First-principles data

## Y,Cl-codoped t-ZrO₂ (P42/nmc) with 3.12% Y on the cation sublattice and 1.56% Cl on the anion sublattice, stress-free, one quasi-random Zr31YO63Cl cell
HSE06 results
remark: not checked against measurements; the tetragonal cell is distorted, and is tetragonal only on average
theoretical band gap (counting any defect levels): 5.7 eV

## RuTi (Pm3̄m, no. 221), Na diffusion via vacancies, on Ti's site, paired with a vacancy of Ti
r2SCAN results
remark: not checked against measurements; may not be converged with the cell's size
solute-vacancy binding energy (positive if they attract): -0.33 eV

## monoclinic ZrO2 (P21/c), Hf on Zr's site next to Hf on Zr's site, charge 0, atom: O with 2 Hf at 2.14 to 2.25 Å and 2 Zr at 2.17 to 2.28 Å, 2.1 Å from the defect
HSE06 ΔSCF on r²SCAN geometries results
remark: such values missed their lab check
core-level O 1s binding-energy shift (relative to the same site in the perfect crystal): 0.02 eV
core-level O 1s binding-energy shift (relative to the mean over O's sites in the perfect crystal): 0.27 eV

## Ga2O3 (C2/m), β-gallia-type structure, axes b < c < a, β = 104°, in uniaxial strain normal to (010), lateral lattice held
r2SCAN results
remark: past the first instability in r2SCAN
in-plane normal stress (along [100], at the highest stress, positive in tension): 20.5 GPa
in-plane normal stress (perpendicular to [100] in the plane, at the highest stress, positive in tension): 4.46 GPa
shortest Ga-O distance (among the unstrained crystal's neighbours, at the highest stress): 1.86 Å
longest Ga-O distance (among the unstrained crystal's neighbours, at the highest stress): 2.59 Å